Computed values

Q: What does r2SCAN give for GeTa2C2Sn (P3m1) ((0001) plane strained biaxially by +1%)?
A: The density of states within about 0.2 eV of the Fermi level is 0.504 states/eV per atom.

Q: What does PBEsol give for an atomically thin sheet of Ge5SiP6 (+4.8% equibiaxial in-plane strain)?
A: The hole mass (harmonic mean over directions) is 1.122 m_e, the energy relative to the unstrained cell is 41.09 meV/atom and the mean in-plane stress, positive in tension is 3.979 N/m.